Within DFT (PBEsol), Te_Cl in PbCO2Cl (space group C2/m) (1 out of 8) is found to have a net spin moment of the cell of 1 μB and a largest spin moment on one atom of 0.519 μB.
Pt_In in hexagonal yttrium indate (space group P63cm) (1 out of 6) was studied in DFT (PBEsol), where its net spin moment of the cell equals 1 μB and its largest spin moment on one atom equals 0.399 μB.
P_Te (site 1 of 4) in ordered Cd0.8Zn0.2S0.2Te0.8 (space group R3m) (1 out of 16) was studied in r2SCAN meta-GGA (remark: doubtful: the moment doesn't fit the electron count, so bands are partly filled on this k-mesh), where its net spin moment of the cell equals 0.555 μB and its largest spin moment on one atom equals 0.081 μB.
Within r2SCAN meta-GGA, a neutral Fe-on-Cu antisite in CuFeCl3Br (space group P1) (24-atom cell) (remark: doubtful: the moment doesn't fit the electron count, so bands are partly filled on this k-mesh) is found to have a net spin moment of the cell of 3.862 μB and a largest spin moment on one atom of 3.715 μB.
H_O (2-fold site) in magnesium metavanadate (space group C2/m) (1 out of 36) was studied in r2SCAN meta-GGA, where its net spin moment of the cell equals 0.999 μB and its largest spin moment on one atom equals 0.910 μB.
Neutral V_Ga (site 1 of 2) in ordered In0.25Ga0.75N (space group Pmm2) (cell size N_atoms = 32) was studied in r2SCAN meta-GGA, where its net spin moment of the cell equals 3 μB and its largest spin moment on one atom equals 0.644 μB.
Pd_Cu in chalcopyrite CuBSe2 (10% Pd doping) was studied in r2SCAN+D3(BJ), where its net spin moment of the cell equals 1 μB and its largest spin moment on one atom equals 0.417 μB.
A vanadium atom occupying a Cu lattice site in CuPN2 (space group I-42d) (1 out of 8) was studied in r2SCAN+D3(BJ), where its net spin moment of the cell equals 4 μB and its largest spin moment on one atom equals 2.522 μB.
Within rMS-RPBEl, neutral V_As in ScNaAs2O7 (space group C2) (cell size N_atoms = 33) is found to have a net spin moment of the cell of 1 μB and a largest spin moment on one atom of 0.447 μB.
Within r2SCAN+rVV10, neutral Fe_Al in Al2FeMn (space group Fm-3m) (cell size N_atoms = 32) (remark: doubtful) is found to have a net spin moment of the cell of 46.2 μB.
Within rev-vdW-DF2, Co_C (site 1 of 2) in 2H graphite (carbon) (3.57% Co doping) (remark: doubtful) is found to have a net spin moment of the cell of 0.243 μB and a largest spin moment on one atom of 0.070 μB.
Fe substituting for Mo (site 1 of 2) in WMoS3Se (space group Imm2) (1 in 4) was studied in r2SCAN+D3(BJ), where its net spin moment of the cell equals 2.093 μB and its largest spin moment on one atom equals 2.471 μB.